Experimentally, ZrO2 (monoclinic, P21/c) has a mean surface energy of 2.9 J/m² (surface enthalpy, hydrated surface, averaged over facets, calorimetry on nanoparticles). Calculations on the (0 0 1) facet of m-ZrO2 (5.3 Å thick layer) with DFT (LDA) (remark: doubtful: it includes the strain energy of another functional's geometry) yield an E_surf of 1.6 J/m2.

With DFT-PBE, we obtain for Cl substituting for Te (site 4 of 6) in CdZnTe2 (Pmm2) (8.33% Cl) a unit-cell parameter a of 4.583 angstrom, a length of lattice vector b of 4.580 angstrom, a c of 19.21 angstrom, an average nearest-neighbor distance at the 4-coordinate dopant site of 3.042 angstrom and a relative change in mean atomic volume of 2.521 %.

Calculations on Cl substituting for Te in a sheet of Sb2Se2Te (under +1.5% of biaxial strain in its plane, 1 in 7) with DFT-PBE yield a unit-cell parameter a of 4.209 angstrom, a thickness between the outermost atoms of 6.891 angstrom, an average nearest-neighbor distance at the 3-coordinate dopant site of 2.964 angstrom and a relative change in area per atom of 0.000 %.

In the lab, CdO (Fm-3m) shows a mean surface energy of 0.5 J/m² (rough surface enthalpy from heat of dissolution of powder, heat of solution calorimetry). With DFT (LDA), we obtain for the (1 1 0) facet of zincblende CdO (7.2 Å thick layer) (remark: doubtful: it includes the strain energy of another functional's geometry) an E_surf of 1.1 J/m2.

Calculations on neutral Ti_Pt (next to 11 Pt and 1 Ti) in tetragonal TiPt8 (I4/mmm) (supercell of 27 atoms) with DFT-r2SCAN yield a near-Fermi-level density of states (DOS, window half-width ≈ 0.4 eV) of 0.715 states/eV per atom.

Calculations on trigonal PdNi2 (P-3m1) with DFT-PBE yield an avg. Fermi velocity vF of 2.491 10⁵ m/s, a spin polarization near EF of -77.17 % and a maximum atom-resolved spin moment of 0.744 Bohr magnetons.

Calculations on cubic Mo3Ru (Fm-3m) with MACE-MPA-0 (machine-learned potential) yield a volume per atom of 15 Å^3/atom.

In experiments on LuVO4 (I41/amd), the band gap is 3.8 eV (single crystal). With DFT-HSE06, we obtain for scheelite LuVO4 a computed band gap Eg of 4.1 eV.